Computed values

compound  space group  theory  result
Ba4Ca3Mg  P4/mmm  DFT (r2SCAN)  field gradient Vzz (Mg) 0.00 ×10²¹ V/m²
Rb2PbCl4F2  C2/m  r2SCAN+rVV10  field gradient Vzz (Cl) 18.4 ×10²¹ V/m²; field gradient's asymmetry (Cl) 0.09; quadrupole coupling size (Cl) 36.3 MHz; highest NQR line (Cl) 18.2 MHz; field gradient Vzz (F) 13.8 ×10²¹ V/m²; field gradient's asymmetry (F) 0.13
tetragonal Ti2CrPtN  P4/mmm, tetragonal  DFT (r2SCAN)  field gradient Vzz (Ti) -7.73 ×10²¹ V/m²; field gradient's asymmetry (Ti) 0.24; quadrupole coupling size (Ti) 46.2 MHz; highest NQR line (Ti) 9.84 MHz; field gradient Vzz (Cr) -4.68 ×10²¹ V/m²; field gradient's asymmetry (Cr) 0.13
rhombohedral V6C3N  R3, rhombohedral  DFT (r2SCAN)  field gradient Vzz (N) 0.48 ×10²¹ V/m²; field gradient's asymmetry (N) 0.00; quadrupole coupling size (N) 0.236 MHz; highest NQR line (N) 0.177 MHz